Ni3PtGe4 in Pm, #6
functional: r2SCAN
resistivity times mean free path along worst axis: 19.6 ×10⁻¹⁶ Ω m²

Mg3Ag4Al4 in Immm, #71
functional: r2SCAN
resistivity times mean free path along worst axis: 16.9 ×10⁻¹⁶ Ω m²

CaAu5Zn in I-4m2, #119
functional: r2SCAN
resistivity times mean free path along worst axis: 17.1 ×10⁻¹⁶ Ω m²

Zr2FeGe in P21/m, #11
functional: r2SCAN
resistivity times mean free path along worst axis: 47.3 ×10⁻¹⁶ Ω m²

MgCoNi14 in Amm2
functional: r2SCAN
resistivity times mean free path along worst axis: 10.9 ×10⁻¹⁶ Ω m²
spin polarisation of current: 64 %

BaPd5Ga3 in Cmcm
functional: r2SCAN
resistivity times mean free path along worst axis: 27.8 ×10⁻¹⁶ Ω m²

Sr2Zn3Ga4Sn in P-4m2, #115
functional: r2SCAN
resistivity times mean free path along worst axis: 56.4 ×10⁻¹⁶ Ω m²

Sr2AlSn in P21/m
functional: r2SCAN
resistivity times mean free path along worst axis: 90.2 ×10⁻¹⁶ Ω m²